When interstitial H in amorphous In-Sn-Zn oxide (In:Sn:Zn = 3:1:2) (145-atom sample no. 2) is calculated with r2SCAN + transition-state theory (remark: a learned potential made the glass; not checked against measurements), the D$_H$/D$_D$ at 100 °C is 2.1, the D$_H$/D$_D$ at 200 °C is 2.0, the D$_H$/D$_D$ at 300 °C is 1.9 and the D$_H$/D$_D$ at 400 °C is 1.7.